## wurtzite GaN (P63mc), Pd on Ga's site, charge +1, spin 1, about C3v symmetry, nucleus: Ga with 4 N at 1.93 to 2.00 Å, 3.23 Å from the atom with the most spin, mean of 3 alike
r2SCAN on HSE06 geometries results
quadrupole coupling eQVzz/h of ⁶⁹Ga: 16.2 MHz
net spin on the atom (in its Voronoi cell): 0.005 electrons